{"formula": "tetragonal Sm3Ge6N11", "sg": "#100", "xc": "DFT-r2SCAN", "density [g/cm³]": 6.31, "energy above competing phases [meV/atom]": -37}
{"formula": "cubic Li3Cu", "sg": "#225", "xc": "DFT-PBEsol", "density [g/cm³]": 2.38, "states at Fermi level [per eV per atom]": 0.39}
{"formula": "perovskite CaCrO3", "xc": "DFT-r2SCAN", "density [g/cm³]": 4.45, "energy above competing phases [meV/atom]": 33, "cohesive energy [eV/atom]": 5.50}
{"formula": "tetragonal FeAl2O4 (ferrous aluminate)", "sg": "#141", "xc": "r²SCAN+U", "density [g/cm³]": 4.26, "energy above competing phases [meV/atom]": -8, "lab value": "FeAl2O4 (spinel, Fd-3m): density = 4.28 g/cm³ (298 K, X-ray)"}